With rev-vdW-DF2, we obtain for Cu(cyclo[CH2CH2CHCHCH2CHCHCH])(hfac) adsorbed on Al/Cu-terminated θ-CuAl2(101) (hfac: hexafluoroacetylacetonate) (remark: a bond is so stretched that an adsorbate may be little more than its pieces) a net atoms-in-molecules (AIM) charge of the adsorbate of -2.72 e, a ΔΦ_ads at an area of 1.88 nm² per adsorbate of -0.08 eV and a largest harmonic frequency of the adsorbed species of 3092 cm^-1.

With r²SCAN+rVV10, we obtain for aniline (C6H5NH2) adsorbed on the clean (100) surface of TaC (coverage 0.78 × 10¹⁴ cm⁻², molecular state) a net QTAIM charge of the adsorbate of 0.00 e and a ΔΦ of -0.63 eV.

Calculations on acetylacetone (enol) adsorbed on hydroxylated monoclinic ZrO2(001), with 7.5 bridging OH per nm² (coverage 0.93 × 10¹⁴ cm⁻², molecular state) with r²SCAN+rVV10 (remark: at best metastable, as a reacted form is lower in r2SCAN+rVV10) yield a net QTAIM charge of the adsorbate of -0.01 e and a VL shift upon adsorption of -0.94 eV.

Calculations on a SiCl4 adsorbate on Si-terminated Mo3Si(110) bearing 11.8 N atoms nm⁻² (cell cross-section 1.35 nm^2) with rev-vdW-DF2 (remark: the surface itself rearranges; the layer rearranges into a lower form than its reference; may include a further rebuilding of the surface) yield a net atoms-in-molecules (AIM) charge of the adsorbate of -0.01 e, a Δφ on adsorption of -0.18 eV and a largest harmonic frequency of the adsorbed species of 598 cm^-1.

Calculations on Ni(EtCp)2 adsorbed on Al/Ni-terminated NiAl(110) precovered with 1.8 CH3CH(CH2)CH3 per nm² (cell cross-section 1.64 nm^2) with rev-vdW-DF2 yield a net atoms-in-molecules (AIM) charge of the adsorbate of -0.07 e, a Δφ on adsorption of -0.26 eV and a largest harmonic frequency of the adsorbed species of 3153 cm^-1.

With rev-vdW-DF2, we obtain for Ru(EtCp) adsorbed on Ru(10-15) precovered with 11.8 O per nm² (cell cross-section 1.35 nm^2) (remark: the search may have missed a lower arrangement of the layer) a net atoms-in-molecules (AIM) charge of the adsorbate of 1.15 e, a Δφ on adsorption of -1.35 eV and a largest harmonic frequency of the adsorbed species of 3152 cm^-1.

Calculations on BH2 on Mo(321) with 7.2 preadsorbed Br atoms per nm² (cell cross-section 1.11 nm^2) with rev-vdW-DF2 yield a net atoms-in-molecules (AIM) charge of the adsorbate of -0.75 e, a Δφ on adsorption of -0.05 eV and a largest harmonic frequency of the adsorbed species of 2455 cm^-1.

Calculations on AlEt3 adsorbed on hydroxylated monoclinic HfO2(001), with 7.6 bridging OH per nm² (coverage 0.95 × 10¹⁴ cm⁻², molecular state) with r²SCAN+rVV10 yield a net QTAIM charge of the adsorbate of 0.07 e and a VL shift upon adsorption of 0.28 eV.